DFT results

NiCo2Fe5 (I4/mmm) by DFT-PBEsol → DOS within ~0.4 eV of EF 0.891 states/eV per atom, spin polarization near the Fermi level -53.08 %, maximum atom-resolved spin moment 2.697 μB
Zn2MgS2Te(100) surface (Imm2), slab thickness = 10.0 Å by HISS → calculated smallest direct gap 2.932 eV
SrHOBr(11-20) surface (P63mc), slab thickness = 10.4 Å by MS-PBEl → electron affinity (EA) 1.24 eV
GaMn8Ti3 (P3m1), Zr_Ti center (next to 12 Mn and 4 Ti), 1/9 substitution by r²SCAN+rVV10+SOC → DOS within ~0.4 eV of EF 1.039 states/eV per atom
ZrHf2C2N(11-20) surface (P3m1), slab thickness = 6.5 Å by DFT-r2SCAN → work function Φ 3.12 eV
stannite SnCdCu2Se4, Ru_Cu center, 1/8 substitution by r²SCAN+D3(BJ) (remark: doubtful: it includes the strain energy of another functional's geometry) → ΔE_sub 2.18 eV
AlMo14W (P4/mmm), V_Mo⁰ center (site 2 of 5), supercell size: 32 atoms by DFT-PBEsol → DOS within ~0.4 eV of EF 0.680 states/eV per atom
NaAg2AlF6 (R-3), neutral H interstitial, 30-atom cell by DD-r²SCANH (remark: doubtful) → calculated largest energy gap near the Fermi level 4.103 eV
BaZnCdGa2 (C2) by DFT-HSE06 → calculated band gap 0.00 eV
MnTl2BrCl5 (I4mm) by DFT-r2SCAN → maximum atom-resolved spin moment 3.007 μB, E_mix (ref. Tl2MnBr6 and Tl2MnCl6, both Fm-3m) 1.608 meV per atom
LaZn2In, (001) film, about 8 Å thick (on the ordered crystal's own axes), with Cd for the outermost In by DFT-HSE06 → DOS within ~0.2 eV of EF 0.528 states/eV per atom
NiGe (P213) by DFT-r2SCAN → DOS within ~0.4 eV of EF 0.445 states/eV per atom